rev-vdW-DF2//r2SCAN+rVV10 predicts that the removal of one surface atom as GeF2(g) on initially bare Ge(100), with buckled dimers (p(2×2)), after adsorbing 9.4 F per nm² (1.28 nm² cell) (remark: not checked against measurements; a rebuilt layer, which a real surface needn't reach; an upper bound) has a ΔE_removal at the most favorable site found, with any ligands drawn from the surface of 1.27 eV.
HSE06//r2SCAN+rVV10 gives the removal of one surface atom as SiF(g) on (2×1) Si(100) with H on every dimer atom, one each, after 6.8 nm⁻² of the H is displaced by F (1.18 nm^2 surface supercell) (remark: not checked against measurements; an upper bound) a ΔE_removal at the most favorable site found, with any ligands drawn from the surface of 5.99 eV.
rev-vdW-DF2//r2SCAN+rVV10 predicts that the removal of one surface atom as AlH3(g) on Al(100) surface carrying 18.9 adsorbed hydrogen atoms per nm², with no termination before adsorption (1.27 nm^2 surface supercell) (remark: not checked against measurements; an upper bound) has a ΔE_removal at the most favorable site found, with any ligands drawn from the surface of 1.53 eV.
r2SCAN+rVV10 predicts that the removal of one surface atom as NH3(g) on clean AlN(10-10) surface after uptake of 6.5 H atoms/nm² (0.93 nm^2 surface supercell) (remark: not checked against measurements; an upper bound) has a ΔE_removal at the most favorable site found, with any ligands drawn from the surface of 6.06 eV.